DFT results

BeBr2 (beryllium dibromide) [Ibam], Br_i^0 defect, 30-site supercell by r2SCAN → net spin magnetic moment per cell 1 Bohr magnetons, largest atomic spin magnetic moment 0.349 Bohr magnetons
FeCo2, (0001) film, about 12 Å thick ({111} on the underlying cubic axes) by PW91 → net magnetic moment μ 1.96 μ_B/atom
Mo6C5(110) surface [C2/m], 4.4 Å slab by PBEsol → electronic DOS in a window of about ±0.2 eV centered on the Fermi energy 0.791 states/eV per atom
Be2Si2As3P [Pm] by PBEsol → mean P–neighbor distance (4 nearest neighbors) 2.313 Å, mean As–neighbor distance (4 nearest neighbors) 2.281 Å
AlB2-type tantalum diboride [P6/mmm], H_i^0 defect, in-plane strain: +0.75% biaxial, plane: (0001), cell size: 24 atoms, μ_B at the B-rich limit by MACE-MPA-0 (machine-learned potential) → formation energy 1.43 eV
WVC2 [Pmm2] by PBE → enthalpy of formation -0.13 eV atom⁻¹
InGaS3 [Cc] by PET-OMAD-S (machine-learned potential) → cell volume per atom 23.8 Å3/atom
NbNi2In(110) surface [P4/mmm], 4.4 Å slab by PET-OMat-S (machine-learned potential) → specific surface energy 1.19 J m-2